First-principles data

| Crystal | Symmetry | System | Method | Remark | Result |
|---|---|---|---|---|---|
| amorphous InGaZn₄O₇ capped with amorphous HfO₂ | - | O atom (bonded to 2 Zn at 1.92 to 1.97 Å and 2 In at 2.13 to 2.35 Å; 5.0 Å from the defect's centre; 2.9 Å into the amorphous InGaZn4O7 from the interface) at an O vacancy (charge 0; 0.6 Å into the amorphous InGaZn4O7 from the interface) in a stack | r2SCAN ΔSCF on HSE06 geometries | atoms' shifts narrowly missed their lab check; one small model of the interface | core-level shift (CLS) of O 1s from its mean binding energy inside the pristine (defect-free) amorphous InGaZn₄O₇ -0.48 eV |
| amorphous multicomponent oxide with In, Ga and Zn cations in a mole ratio of 1:1:2 | - | O atom (neighbours Ga at 1.86 Å (which has 4 O), Zn at 2.07 Å (4 O), Zn at 2.19 Å (4 O), In at 2.20 Å (5 O); 2.89 Å from the defect) at an O vacancy (charge 0; the missing O was bonded to 1 In, 1 Ga and 2 Zn; nearest metals Zn at 1.8 Å, In at 1.9 Å, Zn at 1.9 Å, Ga at 2.5 Å and Zn at 3.4 Å) | r2SCAN ΔSCF | not checked against measurements; a learned potential made the glass | O 1s core-level shift (CLS) from the mean O binding energy in the pristine film 0.77 eV |
| amorphous multicomponent oxide with In, Ga and Zn cations in a mole ratio of 1:1:4 | - | O atom (neighbours Ga at 1.90 Å (which has 4 O), Ga at 1.93 Å (4 O), Zn at 2.04 Å (4 O), In at 2.33 Å (5 O); 3.16 Å from the defect) at an O vacancy (charge 0; the missing O was bonded to 2 In and 2 Zn; nearest metals In at 1.5 Å, Zn at 1.8 Å, Zn at 2.2 Å, Ga at 3.0 Å and In at 3.1 Å) | LAK ΔSCF on r2SCAN geometries | not checked against measurements; a learned potential made the glass | O 1s core-level shift (CLS) from the mean O binding energy in the pristine film 0.73 eV |
| rhombohedral LaAlO3 | R-3c | vacancy of Al next to interstitial H, charge -2, atom: O with 1 Al at 1.81 Å and 4 La at 2.39 to 2.77 Å, 2.0 Å from the defect | HSE06 ΔSCF on r2SCAN geometries | such values missed their lab check | O 1s core-level binding energy shift from the defect-free crystal -1.12 eV |